Compound & Symmetry & System & Theory & Remark & Result & experiment \\
\hline
BeMgO$_{2}$(11$\bar{2}$0) & P3m1 & slab thickness = 10.5 Å & DFT-LDA & - & computed min. direct gap 3.485 eV & - \\
rocksalt HfN & Fm$\bar{3}$m & - & DFT (PBEsol) & - & Voigt-Reuss-Hill Poisson ratio ν$_{VRH}$ 0.252; polycrystalline longitudinal elastic wave velocity v$_{l}$ 6.043 km/s; S-wave velocity of the polycrystalline material 3.478 km/s; elastic Debye temperature θ$_{D}$ 510.9 K & Poisson's ratio 0.25 (cubic), Debye temperature 291 K (NaCl type, 298 K, diffraction, X-ray Debye-Waller factors) \\
ordered Hf$_{0.25}$Zr$_{0.5}$Ti$_{0.25}$N & R3m & - & MACE-MPA-0 (machine-learned potential) & - & shear modulus (VRH average) 132.9 GPa; aggregate Young's modulus Y (VRH) 340.4 GPa; elastic modulus C$_{11}$ 433.0 GPa; elastic modulus C$_{12}$ 163.3 GPa; elastic modulus C$_{13}$ 181.5 GPa; elastic modulus C$_{33}$ 408.7 GPa & - \\
MgO$_{6}$V$_{2}$(010) & C2/m & slab thickness = 3.5 Å & DFT (PBE) & - & ionisation energy 7.35 eV & - \\
ordered Ta$_{0.5}$Nb$_{0.5}$TiO$_{4}$ & Pmmm & - & MACE-MPA-0 (machine-learned potential) & - & elastic Debye temperature θ$_{D}$ 538.5 K & - \\
Co$_{3}$NiSi$_{8}$ & Pm$\bar{3}$m & As at the Si position (AsSi), 1 out of 16 & PET-OMAD-S (machine-learned potential) & - & substitution energy E$_{sub}$ 0.93 eV & - \\
AlInB10As12 & Cm & - & PET-OMat-S (machine-learned potential) & - & shear modulus (VRH average) 74.89 GPa; aggregate Young's modulus Y (VRH) 181.4 GPa; highest Γ-point phonon frequency of the simulation cell 663.2 1/cm; energy of mixing ΔE$_{mix}$ (reference states: AlB$_{5}$As$_{6}$ and InB$_{5}$As$_{6}$, both in space group Pm) 2.736 meV/atom & - \\
N$_{4}$Ta$_{3}$W$_{3}$ & P4mm & O at the N position (ON) (site 4 of 4), doped with 12.5% oxygen & r2SCAN meta-GGA & - & lattice parameter a 3.034 angstrom; lattice constant c 12.73 angstrom; mean distance between the dopant and its 6 nearest neighbours 2.230 angstrom; ΔV$_{atom}$/V$_{atom}$ 0.201 % & - \\
Ta2WMoSi8 & Cmm2 & (010) surface, 4.0 Å film & r2SCAN meta-GGA & - & γ$_{surf}$ 2.28 J/m2 & - \\
Sc$_{2}$Te$_{3}$ & R$\bar{3}$m & nanosheet, layer count 1 & vdW-DF-cx & - & computed band-gap energy 0.47 eV & - \\
Ge$_{4}$TiV(110) & F222 & slab thickness = 8.5 Å & r2SCAN meta-GGA & - & net magnetization 0.21 μB per atom & - \\
CuSe & Pmmn & nanosheet, 2L & DFT-LDA & - & cleavage energy E$_{cl}$ 0.27 J/m2 & - \\
α-cristobalite GeO2 & P41212 & (001) surface, 18.0 Å film & r2SCAN meta-GGA & - & electron affinity (EA) 5.55 eV & - \\
HgPt$_{2}$Te$_{3}$ & P$\bar{3}$m1 & - & DFT (PBEsol) & - & mean density of states in a window of roughly ±0.4 eV centred on E$_{F}$ 0.260 states/eV per atom & - \\
α-cristobalite O$_{2}$Si(001) & - & slab thickness = 8.9 Å & CHGNet 0.3.0 (machine-learned potential) & - & γ$_{surf}$ 1.86 J/m2 & O2Si (amorphous): mean surface energy 0.26 J/m² (siloxane (Si-O-Si) surface) \\
ordered AgGa$_{0.5}$Al$_{0.5}$O$_{2}$ & P$\bar{3}$m1 & - & DFT (PBE) & - & softest optical mode frequency at q = 0 (negative if unstable) 45.51 1/cm; average electronic part of the relative permittivity 5.944; directionally averaged long-wavelength refractive index 2.438; birefringence (n$_{e}$ − n$_{o}$) -0.085 & - \\
AsCoLi(001) & P4/nmm & slab thickness = 18.2 Å & r2SCAN meta-GGA & - & average nearest-neighbor distance 2.438 angstrom; film thickness t from the outermost nuclear positions 16.05 angstrom; min. internuclear distance 2.318 angstrom & - \\
Mo$_{2}$S$_{6}$W & - & neutral S vacancy defect (VS) in a sheet, 36 atoms/cell & DFT (PBEsol) & - & height difference Δz between the highest and lowest atoms 3.213 angstrom; mean outward NN displacement Δr around the defect -0.012 angstrom; largest host-atom relaxation distance 0.087 angstrom & - \\
CdSn5O6 & Pmm2 & sheet, 1 layer & rVV10 & doubtful & ionisation energy 4.95 eV & - \\
HfZrO4 & P21/m & (010) surface, 5.4 Å film & DFT (PBEsol) & - & computed band-gap energy 2.87 eV & - \\
N$_{3}$TiVZr & P3m1 & - & r2SCAN meta-GGA & - & average volume per atom 10.0 A^3/atom & - \\
TiW2 & Cmmm & (010) surface, 6.7 Å film & EAM (force field) & - & γ$_{surf}$ 1.84 J/m2 & - \\
CoPtSi$_{4}$ & R$\bar{3}$m & Al at the Co position (AlCo), 1 out of 4 & optB88-vdW & - & mean density of states in a window of roughly ±0.4 eV centred on E$_{F}$ 0.310 states/eV per atom & - \\
β-Sn(100) & I4$_{1}$/amd & slab thickness = 11.9 Å & DFT (PBE) & - & mean density of states in a window of roughly ±0.2 eV centred on E$_{F}$ 0.513 states/eV per atom & - \\